{"compound": "tetragonal scheelite bismuth vanadate", "system": "(001)-oriented surface, 8.8 Å film", "method": "PET-MAD-S 1.6 (machine-learned potential)", "surface energy [J/m2]": 0.48}